At the vdW-DF3-opt1 level, a (100)-oriented HfNb2Si2Zr surface [I4mm] (3.8 Å film) shows a density of states within about 0.2 eV of the Fermi level of 1.391 states/eV per atom.
At the optB86b-vdW level, a (100)-oriented AlBaCuSi2 surface [I-4m2] (6.5 Å film) (remark: doubtful: the average over energy may be far from the value at the Fermi level itself, and can even change the other way) shows a density of states within about 0.2 eV of the Fermi level of 0.420 states/eV per atom.
According to optB88-vdW, a (11-20)-oriented AlBa2Pd6Sb surface [R-3m] (13.7 Å film) (remark: doubtful: the cells may differ in a second way, such as a distortion that only some of them made, so their differences needn't come from the stated change) has a density of states within about 0.2 eV of the Fermi level of 0.479 states/eV per atom.
At the LDA level, a slab cut parallel to the (100) plane of BaIn3Mg (about 7 Å thick) shows a density of states within about 0.2 eV of the Fermi level of 0.792 states/eV per atom.
According to HSE06, a slab cut parallel to the (101) plane of Pd4Si (about 9 Å thick, with Pt for the outermost Pd) has a density of states within about 0.2 eV of the Fermi level of 0.301 states/eV per atom.
At the HSE06 level, a (010)-oriented B2Ir2Y surface [Fddd] (6.9 Å film) shows a density of states within about 0.2 eV of the Fermi level of 0.373 states/eV per atom.
According to r2SCAN, a (100)-oriented Co2GaZn2 surface [P4/mbm] (11.8 Å film) (remark: doubtful) has a density of states within about 0.2 eV of the Fermi level of 0.353 states/eV per atom, a spin polarisation near the Fermi level of -4.36 % and a largest spin moment on one atom of 1.825 μB.
At the HSE12 level, a slab cut parallel to the (10-10) plane of BaInRh2 (about 12 Å thick (on the ordered crystal's own axes), with Ir for the outermost Rh) shows a density of states within about 0.2 eV of the Fermi level of 0.156 states/eV per atom.
According to HSE06, a (111)-oriented AsFe3 surface [Pm-3m] (6.2 Å film) has a density of states within about 0.2 eV of the Fermi level of 0.253 states/eV per atom, a spin polarisation near the Fermi level of -30.72 % and a largest spin moment on one atom of 3.168 μB.
At the r2SCAN level, a (110)-oriented CoNiSb2Zr2 surface [I-42d] (8.5 Å film) shows a density of states within about 0.2 eV of the Fermi level of 0.513 states/eV per atom.
According to PBEsol, the (0001) surface of PtCu3 [P63/mmc] (6.3 Å film) has a density of states within about 0.2 eV of the Fermi level of 0.426 states/eV per atom.
According to PBEsol+SOC, MnFe2Ni2 [R-3m] has a density of states within about 0.2 eV of the Fermi level of 1.146 states/eV per atom, a largest spin moment on one atom of 3.005 μB and a largest orbital moment on one atom, in size of 0.051 μB.
At the r2SCAN level, the (100) surface of BaCo2Ge2 [I4/mmm] (5.9 Å film) shows a density of states within about 0.2 eV of the Fermi level of 0.613 states/eV per atom.
At the optB88-vdW level, a (010)-oriented Au4Pd3 surface [Immm] (5.9 Å film) shows a density of states within about 0.2 eV of the Fermi level of 0.821 states/eV per atom.
According to PBEsol, the (110) surface of PtSi2 [Pnnm] (12.3 Å film) has a density of states within about 0.2 eV of the Fermi level of 0.287 states/eV per atom.
At the PBEsol level, the (001) surface of Ca6Zn5Sn [Immm] (7.7 Å film) shows a density of states within about 0.2 eV of the Fermi level of 0.799 states/eV per atom.
At the HSE06 level, Co3Fe4Ni2Pt [P4mm] shows a density of states within about 0.2 eV of the Fermi level of 0.287 states/eV per atom, a spin polarisation near the Fermi level of -23.25 % and a largest spin moment on one atom of 3.341 μB.
According to HSE06, a slab cut parallel to the (110) plane of Pd2TaZn (about 8 Å thick) has a density of states within about 0.2 eV of the Fermi level of 0.452 states/eV per atom.
At the LDA level, Cr3Rh4 [I4/mmm] shows a density of states within about 0.2 eV of the Fermi level of 0.986 states/eV per atom.
According to r2SCAN+rVV10, a (010)-oriented Ni3RhSi2 surface [Pmc21] (13.8 Å film) has a density of states within about 0.2 eV of the Fermi level of 0.295 states/eV per atom.
According to r2SCAN+SOC, Ag3Te [Pm-3m] has a density of states within about 0.2 eV of the Fermi level of 0.205 states/eV per atom and a mean Fermi velocity of 10.45 10⁵ m/s.
According to HSE06, a (010)-oriented CoCu2Sc3 surface [Cmmm] (6.7 Å film) has a density of states within about 0.2 eV of the Fermi level of 0.381 states/eV per atom.
According to HISS, the (110) surface of MgLa2Zn [P4/mmm] (5.3 Å film) has a density of states within about 0.2 eV of the Fermi level of 0.606 states/eV per atom.
According to PBEsol, a (110)-oriented AgCuHfIn surface [F-43m] (11.5 Å film) (remark: doubtful) has a density of states within about 0.2 eV of the Fermi level of 0.512 states/eV per atom.
According to r2SCAN, a (11-20)-oriented InSn3 surface [P-6m2] (4.9 Å film) has a density of states within about 0.2 eV of the Fermi level of 0.491 states/eV per atom.
At the r2SCAN level, a (101)-oriented NiRu4Y5 surface [P4/mmm] (6.6 Å film) shows a density of states within about 0.2 eV of the Fermi level of 0.871 states/eV per atom.
At the PBEsol level, the (010) surface of InGa3AsSb3 [Cm] (5.5 Å film) shows a density of states within about 0.2 eV of the Fermi level of 0.332 states/eV per atom.
At the LDA level, a slab cut parallel to the (0001) plane of Co3Fe2 (about 10 Å thick ({111} on the underlying cubic axes), with Mn for the outermost Fe) shows a density of states within about 0.2 eV of the Fermi level of 1.658 states/eV per atom, a spin polarisation near the Fermi level of -13.79 % and a largest spin moment on one atom of 1.073 μB.
According to vdW-DF2, a sheet of V2S [P4/nmm] (1 layer) has a density of states within about 0.2 eV of the Fermi level of 0.819 states/eV per atom.
According to PBEsol, a (110) film of Sr4Mg3Zn2 (about 8 Å thick (on the ordered crystal's own axes), with Cd for the outermost Zn) has a density of states within about 0.2 eV of the Fermi level of 0.981 states/eV per atom.
At the PBEsol level, B2 HfRu [Pm-3m] shows a density of states within about 0.2 eV of the Fermi level of 0.230 states/eV per atom and a mean Fermi velocity of 7.219 10⁵ m/s.
According to r2SCAN, the (001) surface of Ba2Mg2ScBi4 [C2/m] (14.4 Å film) has a density of states within about 0.2 eV of the Fermi level of 0.160 states/eV per atom.